Simulation summary

## YbNiC2 (Amm2, no. 38)
r²SCAN results
modulus of elasticity in shear: 96.1 GPa
tensile modulus: 235 GPa
negative ratio of transverse to axial strain: 0.22
density: 8.91 g/cm^3
B: 131 GPa
universal anisotropy index A^U: 0.57

## BaPt6Ga12 (R-3m, no. 166)
r²SCAN results
formation enthalpy: -0.6 eV per atom

## ordered K0.5Na0.5YF4 (Pmmm, no. 47)
r²SCAN results
dNN(Y–F): 2.28 Å
dNN(Na–F): 2.46 Å
dNN(K–F): 2.55 Å

## C20H18N2O6 (P-1, no. 2)
r²SCAN+SOC results
SOC-induced valence-band spin splitting: 0.00 meV
valence-band spin-splitting constant: 0.00 eV Å
conduction-band spin splitting: 0.00 meV
CB spin-splitting coefficient α: 0.00 eV Å

## La2PdSi2 (C2/m, no. 12)
r²SCAN results
imaginary part of the dielectric constant due to interband transitions at 3 eV: 11
imaginary part of the dielectric constant due to interband transitions at 5 eV: 8.5

## KAmS2 (R-3m)
r²SCAN+rVV10 results
number of 3p electrons per potassium atom in filled states: 6.0
normalized first moment of the occupied K 3p projected density of states about EF: -13.88 eV
number of 6d electrons per americium atom in filled states: 2.0
number of 5f electrons per americium atom in filled states: 6.4
normalized first moment of the occupied Am 5f projected density of states about EF: -0.93 eV
number of 3p electrons per sulfur atom in filled states: 4.7

## V7Co (I4/mmm, no. 139)
r²SCAN results
optical reflectivity R at 450 nm: 53 %
optical reflectivity R at 550 nm: 60 %
optical reflectivity R at 633 nm: 65 %
optical reflectivity R at 650 nm: 65 %

## Mg(H2PO4)2·4H2O (P-1, no. 2)
r²SCAN+rVV10 shifted to the HSE06 gap results
n(0): 1.51
electronic dielectric constant: 2.28
refractive index at a wavelength of 589 nm: 1.52
birefringence in the long-wavelength limit: 0.032
optical birefringence at 589 nm: 0.033
νd: 92

## ScCm(BO3)2 (R-3)
r²SCAN results
Cm-site μ_spin magnitude (incl. SO coupling): 6.30 μB
total spin moment (SOC included): 6.83 μB per formula unit

## C18H14Br4 (P-1, no. 2)
r²SCAN+rVV10 results
dNN(C–H): 1.08 Å
closest C–C contact distance: 1.39 Å
dNN(C–Br): 1.94 Å

## LiTl2HgCl5 (Cmc21)
r²SCAN+rVV10 results
mean atoms-in-molecules (AIM) basin volume for Li: 3.7 Å^3
mean atoms-in-molecules (AIM) basin volume for Tl: 29.7 Å^3
mean atoms-in-molecules (AIM) basin volume for Hg: 20.0 Å^3
mean atoms-in-molecules (AIM) basin volume for Cl: 30.5 Å^3

## C12H12AgK5N2O22S4 (P-1, no. 2)
r²SCAN+rVV10 results
number of 2p electrons per oxygen atom in filled states: 4.8
centroid of the occupied O 2p PDOS (E_VBM = 0): -3.63 eV
number of 2p electrons per nitrogen atom in filled states: 1.9
centroid of the occupied N 2p PDOS (E_VBM = 0): -8.02 eV
number of 1s electrons per hydrogen atom in filled states: 0.5
centroid of the occupied H 1s PDOS (E_VBM = 0): -6.90 eV

## TlPbMnCl5 (C2/c, no. 15)
r²SCAN+U+rVV10 shifted to the HSE06 gap results
n(589 nm) nearly ⊥ ab: 1.91
index of refraction at 589 nm along a principal axis tilted 10° from a: 1.93
refractive index at 589 nm for light polarized along b: 1.96

## barium hexafluoroarsenate (P1, no. 1)
r²SCAN+rVV10 results
24 component of the elastic stiffness tensor in Voigt notation: -0.1 GPa
25 component of the elastic stiffness tensor in Voigt notation: 2.1 GPa
26 component of the elastic stiffness tensor in Voigt notation: -0.1 GPa
34 component of the elastic stiffness tensor in Voigt notation: -2.1 GPa
35 component of the elastic stiffness tensor in Voigt notation: -1.4 GPa
36 component of the elastic stiffness tensor in Voigt notation: 1.0 GPa

## Gd2Ni12P7 (P-6)
r²SCAN results
product of resistivity and electron mean free path along the least favourable axis: 57.9 ×10⁻¹⁶ Ω m²
spin polarisation of the current: 4 %

## Mg2CuAu (Fm-3m, no. 225)
r²SCAN results
DOS at EF with SOC: 0.27 per eV per atom